Relaxed structures from a DFT study of Sc on Si's site next to interstitial C in SiC (P63mc)

They can include metastable forms and reference structures, such as a clean host or a free molecule. Learned potentials proposed many of the starting structures, and made any amorphous part.

A periodic cell (C81ScSi79, charge -1), relaxed in HSE06:
161
Lattice="-6.1558 10.6622 0 7.6948 -2.6655 -10.0772 -12.3116 -5.3311 0" pbc="T T T"
Si -4.599 -7.974 -10.051
Si -6.155 -5.33 -10.074
Si 4.618 -2.664 -10.074
Si -6.143 -0.001 -10.074
Si -7.68 2.671 -10.073
Si -1.544 2.658 -10.071
Si 1.54 2.665 -10.075
Si -3.085 5.329 -10.07
Si -1.54 -2.663 -10.028
Si -9.201 0.001 -10.05
C -3.086 -5.363 -8.222
C -6.158 -5.332 -8.186
C -7.706 -2.664 -8.192
C -4.654 -2.656 -8.227
C 1.559 -2.657 -8.211
C 4.623 -2.667 -8.189
C -9.222 0 -8.174
C -6.156 -0.002 -8.186
C -3.1 0.009 -8.215
C 0.017 0.014 -8.21
C 3.078 0.001 -8.189
C -10.769 2.665 -8.178
C -7.692 2.664 -8.186
C -4.62 2.662 -8.192
C -1.543 2.66 -8.184
C 1.538 2.671 -8.19
C -6.156 5.307 -8.215
C -3.082 5.329 -8.183
C 0.003 5.329 -8.213
C -1.549 -2.67 -8.106
Si -6.173 -3.554 -7.553
Si -3.173 -3.606 -7.587
Si 0.064 -3.596 -7.57
Si -4.618 -0.895 -7.562
Si 1.536 -0.89 -7.556
Si 4.615 -0.89 -7.556
Si -1.543 -0.812 -7.569
Si -9.228 1.779 -7.551
Si -6.155 1.775 -7.554
Si -3.088 1.775 -7.55
Si 3.07 1.778 -7.556
Si -7.699 4.445 -7.561
Si -4.621 4.434 -7.55
Si -1.538 4.44 -7.562
Si 1.541 4.447 -7.562
Si 0.004 7.1 -7.563
Si -4.623 -6.227 -7.545
Si -7.691 -0.893 -7.548
Si 0.004 1.783 -7.545
Si -3.071 7.11 -7.547
C -3.391 -3.733 -5.805
C -1.545 -0.602 -5.761
C -5.909 6.961 -5.762
C -7.704 -6.227 -5.665
C -9.26 -3.553 -5.663
C -6.238 -3.556 -5.664
C -10.764 -0.87 -5.667
C -7.7 -0.891 -5.656
C -4.621 -0.902 -5.665
C 1.534 -0.89 -5.66
C -12.305 1.75 -5.671
C -9.226 1.778 -5.66
C -6.161 1.772 -5.659
C -3.108 1.801 -5.658
C 0.024 1.818 -5.656
C -10.814 4.375 -5.66
C -7.705 4.447 -5.665
C -4.607 4.404 -5.658
C -1.539 4.437 -5.666
C -3.03 7.112 -5.658
Sc -1.576 -2.688 -5.379
Si -4.677 -2.706 -5.057
Si -3.083 0.028 -5.053
Si -9.297 5.301 -5.057
Si -6.13 5.314 -5.054
Si -6.17 -5.338 -5.049
Si -7.735 -2.667 -5.035
Si -10.773 -2.639 -5.04
Si -9.229 0.009 -5.039
Si -6.155 -0.007 -5.039
Si -0.001 0.023 -5.035
Si 3.07 -0.003 -5.044
Si -10.783 2.63 -5.04
Si -13.826 2.658 -5.048
Si -7.694 2.672 -5.04
Si -4.621 2.662 -5.037
Si -1.544 2.659 -5.047
Si -3.08 5.331 -5.049
Si -0.004 5.32 -5.043
Si -4.596 7.985 -5.035
C -0.825 -2.254 -3.472
C -8.138 7.74 -3.273
C -9.217 -5.321 -3.15
C -4.718 -2.686 -3.155
C -12.317 -0.01 -3.151
C -13.797 2.66 -3.158
C -1.547 2.659 -3.152
C -12.323 5.32 -3.157
C -9.3 5.252 -3.155
C -3.083 5.328 -3.154
C -7.729 -2.659 -3.144
C -10.755 -2.613 -3.148
C -9.226 0.015 -3.148
C -6.158 0 -3.145
C -3.071 -0.024 -3.148
C 0.073 0.128 -3.133
C -10.774 2.63 -3.148
C -7.69 2.668 -3.146
C -4.619 2.664 -3.147
C -6.17 5.35 -3.149
C -4.467 7.998 -3.132
Si -10.721 -4.367 -2.517
Si -7.69 -4.438 -2.525
Si -12.32 -1.78 -2.522
Si -6.201 -1.778 -2.518
Si -3.213 -1.804 -2.512
Si -9.234 -1.746 -2.507
Si -13.851 0.887 -2.529
Si -10.775 0.871 -2.511
Si -7.692 0.896 -2.512
Si -4.611 0.886 -2.52
Si -1.528 0.885 -2.508
Si -12.289 3.547 -2.525
Si -9.252 3.513 -2.519
Si -15.294 3.56 -2.514
Si -6.152 3.563 -2.52
Si -3.079 3.553 -2.523
Si -7.784 6.116 -2.512
Si -10.797 6.204 -2.522
Si -4.611 6.232 -2.51
Si -5.806 9.085 -2.405
C -10.752 -4.435 -0.628
C -12.315 -1.78 -0.63
C -9.232 -1.764 -0.61
C -6.161 -1.774 -0.624
C -13.859 0.894 -0.638
C -10.772 0.881 -0.614
C -7.698 0.889 -0.612
C -4.611 0.892 -0.629
C -1.532 0.886 -0.614
C -9.234 3.545 -0.625
C -15.364 3.561 -0.618
C -12.307 3.555 -0.633
C -6.149 3.558 -0.629
C -3.077 3.555 -0.625
C -13.843 6.219 -0.634
C -10.773 6.218 -0.623
C -7.696 6.204 -0.626
C -4.617 6.227 -0.616
C -9.245 8.89 -0.625
C -6.105 8.911 -0.579
Si -10.77 -2.667 -0.008
Si -7.695 -2.671 -0.007
Si -12.327 0.002 -0.016
Si -6.149 0.005 -0.005
Si -10.778 2.665 -0.007
Si -7.686 2.671 -0.004
Si -4.615 2.667 0
Si -12.31 5.329 -0.001
Si -3.08 5.333 -0.001
Si -7.687 7.998 -0.039

A periodic cell (C81ScSi79, charge -2, net moment 1 μB), relaxed in HSE06:
161
Lattice="-6.1558 10.6622 0 7.6948 -2.6655 -10.0772 -12.3116 -5.3311 0" pbc="T T T"
Si -4.595 -7.977 -10.06
Si -9.202 0.007 -10.059
Si -6.14 0.002 -10.074
Si -7.677 2.674 -10.074
Si -1.539 2.657 -10.075
Si -3.083 5.333 -10.074
Si -1.538 -2.661 -10.032
C -3.084 -5.357 -8.219
C -6.157 -5.331 -8.189
C -7.704 -2.664 -8.195
C -4.65 -2.657 -8.225
C 1.56 -2.655 -8.215
C 4.623 -2.665 -8.19
C -9.22 0.001 -8.177
C -6.154 -0.002 -8.186
C -3.1 0.007 -8.218
C 0.02 0.014 -8.214
C 3.079 0.002 -8.191
C -10.767 2.668 -8.182
C -7.69 2.666 -8.186
C -4.619 2.662 -8.193
C -1.543 2.658 -8.185
C 1.54 2.671 -8.191
C -6.158 5.308 -8.218
C -3.083 5.33 -8.185
C 0.003 5.329 -8.221
C -1.545 -2.667 -8.121
Si -6.171 -3.554 -7.553
Si -3.159 -3.597 -7.575
Si 0.061 -3.591 -7.57
Si -7.69 -0.892 -7.551
Si -4.616 -0.896 -7.56
Si 1.536 -0.89 -7.554
Si 4.616 -0.89 -7.557
Si -1.541 -0.816 -7.569
Si -9.227 1.78 -7.554
Si -6.154 1.776 -7.554
Si -3.086 1.773 -7.55
Si 3.07 1.779 -7.557
Si -7.698 4.448 -7.559
Si -4.622 4.437 -7.55
Si -1.538 4.441 -7.566
Si 1.541 4.448 -7.567
Si 0.004 7.1 -7.569
Si -4.621 -6.225 -7.546
Si 0.004 1.78 -7.544
Si -3.073 7.111 -7.546
C -3.381 -3.727 -5.794
C -1.544 -0.596 -5.777
C -5.904 6.96 -5.777
C -7.704 -6.226 -5.666
C -9.259 -3.552 -5.664
C -6.238 -3.556 -5.666
C -10.764 -0.869 -5.671
C -7.699 -0.89 -5.658
C -4.623 -0.902 -5.664
C 1.536 -0.889 -5.66
C -12.305 1.75 -5.675
C -9.226 1.778 -5.663
C -6.161 1.772 -5.66
C -3.109 1.8 -5.659
C 0.024 1.815 -5.655
C -10.814 4.376 -5.663
C -7.706 4.447 -5.665
C -4.608 4.405 -5.659
C -1.54 4.436 -5.669
C -3.033 7.114 -5.657
Sc -1.558 -2.676 -5.303
Si -3.076 0.023 -5.055
Si -6.132 5.323 -5.055
Si -6.169 -5.338 -5.049
Si -7.735 -2.667 -5.036
Si -4.675 -2.707 -5.048
Si -10.774 -2.64 -5.04
Si -9.229 0.01 -5.041
Si -6.154 -0.007 -5.039
Si -0.004 0.013 -5.019
Si 3.069 -0.003 -5.041
Si -10.783 2.631 -5.042
Si -13.827 2.658 -5.048
Si -7.694 2.674 -5.04
Si -4.62 2.663 -5.038
Si -1.543 2.656 -5.048
Si -9.296 5.305 -5.047
Si -3.082 5.333 -5.049
Si -0.005 5.32 -5.046
Si -4.607 7.989 -5.02
C -0.84 -2.258 -3.437
C -4.753 -2.689 -3.152
C -12.319 -0.014 -3.153
C -9.224 0.02 -3.151
C -3.07 -0.027 -3.153
C -10.775 2.618 -3.151
C -13.783 2.661 -3.159
C -1.548 2.656 -3.152
C -9.319 5.223 -3.152
C -12.323 5.319 -3.158
C -3.084 5.33 -3.154
C -6.17 5.353 -3.154
C -8.185 7.712 -3.218
C -9.206 -5.314 -3.15
C -7.739 -2.654 -3.145
C -10.75 -2.601 -3.149
C -6.159 0.002 -3.146
C 0.103 0.149 -3.126
C -7.688 2.668 -3.148
C -4.619 2.664 -3.149
C -4.435 8.014 -3.125
Si -10.71 -4.355 -2.517
Si -7.686 -4.434 -2.528
Si -12.321 -1.783 -2.525
Si -6.213 -1.779 -2.519
Si -3.221 -1.822 -2.529
Si -9.237 -1.74 -2.51
Si -13.852 0.889 -2.532
Si -10.778 0.867 -2.515
Si -7.689 0.899 -2.515
Si -4.604 0.883 -2.526
Si -1.517 0.87 -2.516
Si -12.282 3.546 -2.528
Si -9.258 3.503 -2.52
Si -15.28 3.566 -2.515
Si -6.15 3.571 -2.526
Si -3.079 3.554 -2.527
Si -7.802 6.116 -2.529
Si -10.797 6.203 -2.525
Si -4.618 6.25 -2.518
Si -5.82 9.079 -2.432
C -10.745 -4.428 -0.626
C -12.314 -1.78 -0.631
C -9.232 -1.761 -0.614
C -6.165 -1.772 -0.624
C -13.857 0.894 -0.639
C -10.773 0.879 -0.618
C -7.696 0.891 -0.617
C -4.609 0.894 -0.633
C -1.53 0.884 -0.617
C -9.234 3.541 -0.625
C -15.356 3.566 -0.616
C -12.303 3.556 -0.635
C -6.147 3.559 -0.633
C -3.075 3.556 -0.628
C -13.839 6.222 -0.635
C -10.771 6.219 -0.623
C -7.696 6.196 -0.627
C -4.617 6.23 -0.619
C -9.252 8.895 -0.626
C -6.098 8.916 -0.584
Si -7.685 7.999 -0.06
Si -10.767 -2.664 -0.006
Si -7.695 -2.669 -0.007
Si -12.325 0.001 -0.015
Si -6.147 0.007 -0.008
Si -3.076 -0.002 -0.001
Si -10.777 2.663 -0.008
Si -7.684 2.672 -0.007
Si -4.615 2.667 -0.004
Si -1.538 2.663 -0.001
Si -12.306 5.331 -0.002
Si -6.157 5.333 -0.002
Si -3.082 5.335 -0.006

A periodic cell (C81ScSi79, charge -1), relaxed in HSE06:
161
Lattice="-6.1558 10.6622 0 7.6948 -2.6655 -10.0772 -12.3116 -5.3311 0" pbc="T T T"
Si -9.209 -0.007 -10.075
Si 0.02 -0.01 -10.075
Si -7.797 2.661 -10.073
Si 1.644 2.657 -10.071
Si -4.91 2.546 -10.028
Si -1.246 2.559 -10.02
C -6.156 -5.32 -8.184
C -3.089 -5.326 -8.188
C -7.687 -2.67 -8.184
C -4.614 -2.655 -8.19
C -1.539 -2.659 -8.192
C 1.538 -2.663 -8.195
C 4.619 -2.661 -8.193
C -9.23 -0.003 -8.183
C -6.167 -0.003 -8.188
C -3.075 0.009 -8.194
C 0.011 0.002 -8.184
C 3.082 -0.004 -8.191
C -10.782 2.667 -8.188
C -7.723 2.662 -8.183
C -4.649 2.658 -8.178
C -1.504 2.66 -8.17
C 1.564 2.659 -8.179
C -6.168 5.334 -8.2
C 0.011 5.333 -8.193
C -3.076 5.324 -8.082
Si -4.623 -6.218 -7.558
Si 0.003 -3.555 -7.568
Si -6.148 -3.548 -7.55
Si -3.078 -3.546 -7.559
Si -7.699 -0.894 -7.551
Si -4.617 -0.877 -7.565
Si -1.534 -0.884 -7.562
Si 1.545 -0.896 -7.556
Si 4.617 -0.891 -7.561
Si -3.076 1.787 -7.582
Si 3.09 1.768 -7.55
Si -7.7 4.447 -7.566
Si 1.542 4.442 -7.556
Si -4.615 4.456 -7.564
Si -1.54 4.457 -7.558
Si -3.078 7.094 -7.557
Si -0.006 7.107 -7.56
Si -9.25 1.775 -7.549
Si -6.184 1.773 -7.543
Si 0.027 1.77 -7.532
C -7.7 -6.217 -5.669
C -9.233 -3.559 -5.662
C -6.149 -3.544 -5.656
C -3.082 -3.543 -5.663
C -10.768 -0.888 -5.659
C -7.697 -0.889 -5.659
C -4.617 -0.864 -5.678
C -1.539 -0.884 -5.669
C 1.537 -0.888 -5.662
C -12.313 1.781 -5.66
C -9.241 1.779 -5.655
C -6.168 1.785 -5.663
C -3.075 1.797 -5.686
C -10.775 4.445 -5.666
C -7.695 4.447 -5.674
C -4.629 4.44 -5.661
C -1.52 4.442 -5.656
C -6.151 7.108 -5.673
C -3.077 7.123 -5.655
C 0.009 1.774 -5.649
Si -3.074 0.024 -5.057
Si -9.23 5.333 -5.053
Si -3.076 5.332 -5.061
Si -6.163 -5.332 -5.05
Si -10.768 -2.664 -5.032
Si -7.7 -2.67 -5.038
Si -1.53 -2.667 -5.047
Si -4.614 -2.629 -5.039
Si -12.307 0.003 -5.035
Si -9.234 0.002 -5.032
Si -6.161 0.014 -5.046
Si 0 -0.003 -5.034
Si 3.074 -0.003 -5.035
Si -10.778 2.671 -5.033
Si -7.701 2.675 -5.039
Si -4.62 2.673 -5.045
Si -1.533 2.675 -5.042
Si -6.154 5.332 -5.041
Si -4.615 7.997 -5.038
Si -1.543 8.001 -5.038
C -9.245 -5.332 -3.151
C -7.718 -2.674 -3.163
C -4.617 -2.574 -3.151
C -6.165 0.033 -3.176
C -3.07 0.036 -3.183
C -13.853 2.668 -3.15
C -7.695 2.681 -3.154
C -4.614 2.669 -3.156
C -1.535 2.677 -3.155
C -12.324 5.325 -3.172
C -9.226 5.333 -3.175
C -6.148 5.334 -3.154
C -3.072 5.331 -3.163
C -7.674 7.989 -3.169
C -4.614 7.996 -3.151
C -10.78 -2.662 -3.147
C -12.305 0.01 -3.148
C -9.234 0.006 -3.144
C -0.007 0 -3.148
C -10.772 2.674 -3.14
Si -10.775 6.314 -2.619
Si -10.786 -4.441 -2.517
Si -7.708 -4.442 -2.505
Si -12.314 -1.765 -2.519
Si -9.245 -1.774 -2.51
Si -6.221 -1.733 -2.53
Si -3.011 -1.729 -2.534
Si -13.851 0.888 -2.525
Si -10.77 0.898 -2.514
Si -7.695 0.906 -2.518
Si -4.616 0.891 -2.53
Si -1.539 0.907 -2.518
Si -15.393 3.555 -2.519
Si -12.318 3.558 -2.52
Si -9.229 3.569 -2.52
Si -6.149 3.56 -2.523
Si -3.076 3.558 -2.526
Si -7.684 6.223 -2.507
Si -4.604 6.218 -2.524
Si -6.148 8.884 -2.512
C -11.433 6.179 -0.835
C -10.108 6.192 -0.829
C -6.413 -1.62 -0.722
C -2.815 -1.608 -0.723
C -10.834 -4.43 -0.625
C -9.302 -1.766 -0.621
C -12.323 -1.747 -0.625
C -13.848 0.867 -0.628
C -10.772 0.909 -0.623
C -7.715 0.929 -0.626
C -4.618 0.88 -0.632
C -1.522 0.956 -0.624
C -15.389 3.55 -0.623
C -12.357 3.491 -0.624
C -9.195 3.516 -0.624
C -6.134 3.549 -0.624
C -3.08 3.551 -0.628
C -14.025 6.215 -0.614
C -7.517 6.215 -0.613
C -4.55 6.218 -0.626
C -6.095 8.89 -0.621
Sc -10.769 8.114 -0.193
Si -10.81 -2.656 -0.001
Si -13.844 -2.633 0.001
Si -7.756 -2.647 -0.021
Si -15.365 -0.015 0
Si -12.302 0.015 -0.003
Si -9.241 0.011 -0.007
Si -6.202 0.032 -0.015
Si -3.031 0.045 -0.015
Si -0.026 0.006 -0.004
Si -13.876 2.624 -0.001
Si -10.769 2.682 0
Si -4.608 2.651 -0.006
Si -7.636 8.014 -0.018
